First-principles data

1. TiVAl2 (P4/mmm, tetragonal): r2SCAN+SOC near-Fermi-level density of states (DOS, window half-width ≈ 0.2 eV) 0.622 states/eV per atom, average band velocity magnitude at EF 3.569 10⁵ m/s
2. Y3CuSe6 (P-1, triclinic): r2SCAN near-Fermi-level density of states (DOS, window half-width ≈ 0.2 eV) 0.165 states/eV per atom
3. In3Ga2Bi5 (R3m): PBEsol near-Fermi-level density of states (DOS, window half-width ≈ 0.2 eV) 0.128 states/eV per atom
4. Mo2RuAl (Immm, orthorhombic): MS2 near-Fermi-level density of states (DOS, window half-width ≈ 0.2 eV) 0.456 states/eV per atom, average band velocity magnitude at EF 4.989 10⁵ m/s
5. CaLi2Zn2 (I4/mmm, tetragonal), fixed CaCu2Zn2 cell: HSE06 near-Fermi-level density of states (DOS, window half-width ≈ 0.2 eV) 0.435 states/eV per atom
6. Sc4SiSe3 (I4/mmm, tetragonal), uniaxial [100] strain of +2%, laterally clamped: HSE06 near-Fermi-level density of states (DOS, window half-width ≈ 0.2 eV) 0.330 states/eV per atom, strain energy 4.950 meV per atom, uniaxial tensile stress (negative in compression) 3.748 GPa
7. cubic perovskite BaOsO3, pressurized to 16 GPa: r2SCAN+SOC near-Fermi-level density of states (DOS, window half-width ≈ 0.2 eV) 0.593 states/eV per atom
8. MgTiNi2 (Fm-3m, cubic), fixed MgZrNi2 cell: HSE06 near-Fermi-level density of states (DOS, window half-width ≈ 0.2 eV) 0.216 states/eV per atom, spin polarisation in the vicinity of the Fermi level 99.97 %, maximum site-projected spin moment 0.992 Bohr magnetons
9. RhCu4Al5 (P4/mmm, tetragonal): HSE06 near-Fermi-level density of states (DOS, window half-width ≈ 0.2 eV) 0.241 states/eV per atom
10. Ba2Li3Ge (R-3m, rhombohedral): PBEsol near-Fermi-level density of states (DOS, window half-width ≈ 0.2 eV) 1.015 states/eV per atom, VRH shear modulus G 5.72 GPa, VRH Young's modulus 15.27 GPa, C11 33.31 GPa, C12 18.17 GPa, C13 12.53 GPa
11. ZrAlC2 (P4/mmm): revTPSS near-Fermi-level density of states (DOS, window half-width ≈ 0.2 eV) 0.613 states/eV per atom, average band velocity magnitude at EF 4.363 10⁵ m/s
12. GeSiC (Cm, monoclinic): PBEsol near-Fermi-level density of states (DOS, window half-width ≈ 0.2 eV) 0.173 states/eV per atom